DFT results

glassy InGaZnO4, Zn atom (bonded to 5 O; 2.76 Å from the defect) at interstitial H (charge -1; as H on metal; nearest metals Zn at 1.7 Å, In at 1.8 Å, Zn at 2.8 Å, In at 2.8 Å and Ga at 2.9 Å) / r2SCAN meta-GGA (remark: such values missed their lab check; a learned potential made the glass; usually not the lowest form at this charge) / quadrupole coupling C_Q of ⁶⁷Zn: -11.7 MHz / field-gradient asymmetry η: 0.76